First-principles data

Compound & Space group & Case & Method & Remark & Result \\
\hline
orthorhombic SbTaO4 & #65 & - & PBE & doubtful & reciprocal of the direction-averaged inverse hole effective mass 1.384 m₀ \\
rhombohedral AlInO3 & #161 & - & PBE+D3(BJ) & doubtful & reciprocal of the direction-averaged inverse hole effective mass 2.660 m₀ \\
rhombohedral AlInSb2 & #160 & (0001) biaxial strain, ε = +0.75% & PBEsol & - & reciprocal of the direction-averaged inverse hole effective mass 0.064 m₀; strain-induced change in total energy 1.099 meV atom⁻¹; average in-plane stress (tensile positive) 0.736 GPa \\
orthorhombic TiHf3Se8 & #25 & - & r2SCAN+D3(BJ) & doubtful: it relaxed to a cell whose proportions differ from the given one's by over 8% & reciprocal of the direction-averaged inverse hole effective mass 0.302 m₀ \\
monoclinic ZrGeSiO6 & #3 & - & r2SCAN & doubtful & reciprocal of the direction-averaged inverse hole effective mass 2.627 m₀ \\
tetragonal SnZrC2 & #115 & - & PBEsol & - & reciprocal of the direction-averaged inverse hole effective mass 0.556 m₀ \\
rhombohedral SiGe & #160 & (11-20) biaxial strain, ε = +0.5% & r2SCAN & - & reciprocal of the direction-averaged inverse hole effective mass 0.143 m₀ \\
monoclinic GaAlCs2S4 & #5 & - & PBEsol & - & reciprocal of the direction-averaged inverse hole effective mass 1.939 m₀ \\
trigonal Zn3CdS4 & #156 & (0001) biaxial strain, ε = +1% & TPSS & - & reciprocal of the direction-averaged inverse hole effective mass 0.512 m₀ \\
Ge4S3Se5 & C2 & -2% biaxial strain in the (001) plane & r2SCAN & doubtful & reciprocal of the direction-averaged inverse hole effective mass 1.656 m₀ \\
tetragonal MnRbSb & #129 & (001) biaxial strain, ε = +1.5% & PBEsol & doubtful & reciprocal of the direction-averaged inverse hole effective mass 0.818 m₀ \\
rhombohedral Ba3AsPO8 & #160 & uniaxially strained by +3% along [0001] & GLLB-SC & doubtful & reciprocal of the direction-averaged inverse hole effective mass 2.664 m₀ \\
GeSiO4 & I-4 & +2.4% biaxial strain in the (110) plane & revTPSS & doubtful & reciprocal of the direction-averaged inverse hole effective mass 4.834 m₀ \\
monoclinic Ge3Si13 & #8 & +2% strain along [100], no Poisson relaxation & AM05 & - & reciprocal of the direction-averaged inverse hole effective mass 0.172 m₀ \\
rhombohedral double perovskite TaBiBa2O6 & - & - & LDA & doubtful & reciprocal of the direction-averaged inverse hole effective mass 0.413 m₀ \\
trirutile-type Ta2MgO6 & - & under 4 GPa pressure & PBEsol & - & reciprocal of the direction-averaged inverse hole effective mass 1.910 m₀ \\
monoclinic TiZrO4 & #4 & - & PBEsol & doubtful & reciprocal of the direction-averaged inverse hole effective mass 3.366 m₀ \\
tetragonal TaBiCa2O6 & #87 & - & optB88-vdW & - & reciprocal of the direction-averaged inverse hole effective mass 0.539 m₀ \\
monoclinic NbTa3O10 & #6 & - & PBE & doubtful: the differences between the cells may be largely numerical noise or rounding & reciprocal of the direction-averaged inverse hole effective mass 2.142 m₀ \\
rhombohedral SnBi2CaO6 & #148 & (0001) biaxial strain, ε = +1.5% & PBE+D3(BJ) & doubtful & reciprocal of the direction-averaged inverse hole effective mass 2.381 m₀ \\
NaSbSeTe & - & sheet, uniaxial Δa/a_0 = -1.2%, with a the shortest lattice vector & PBEsol & - & reciprocal of the direction-averaged inverse hole effective mass 0.097 m₀; strain-induced change in total energy 0.776 meV atom⁻¹; 2D uniaxial stress σ (positive in tension) -0.848 N/m \\
V2MoO8 & - & sheet & r2SCAN & - & reciprocal of the direction-averaged inverse hole effective mass 5.708 m₀ \\
tetragonal TiZrHf2S8 & #111 & under 5 GPa pressure & PBE & doubtful & reciprocal of the direction-averaged inverse hole effective mass 0.816 m₀ \\
trigonal TiPBr & #156 & - & PBE & - & reciprocal of the direction-averaged inverse hole effective mass 1.214 m₀ \\
orthorhombic Hf2PbSrO6 & #38 & - & PBE & - & reciprocal of the direction-averaged inverse hole effective mass 0.635 m₀ \\
monoclinic ZnHgCd4S6 & #8 & under 4 GPa pressure & LDA & - & reciprocal of the direction-averaged inverse hole effective mass 0.216 m₀ \\
trigonal MoWSe2Te2 & #156 & (0001) biaxial strain, ε = +2.25% & r2SCAN & - & reciprocal of the direction-averaged inverse hole effective mass 0.816 m₀ \\
tetragonal Sn2LaKO6 & #121 & - & PBE & doubtful & reciprocal of the direction-averaged inverse hole effective mass 1.389 m₀ \\
K2NaAsCl6 & Fm-3m & at 2 GPa & PBE & - & reciprocal of the direction-averaged inverse hole effective mass 2.157 m₀ \\
BaSc2HfO6 & P4/mmm & - & r2SCAN & doubtful & reciprocal of the direction-averaged inverse hole effective mass 1.053 m₀ \\
monoclinic SnSi3O8 & #5 & - & mBJ & doubtful & reciprocal of the direction-averaged inverse hole effective mass 7.090 m₀ \\
tetragonal TeSe2 & #96 & (110) biaxial strain, ε = +2% & PBEsol & - & reciprocal of the direction-averaged inverse hole effective mass 0.479 m₀ \\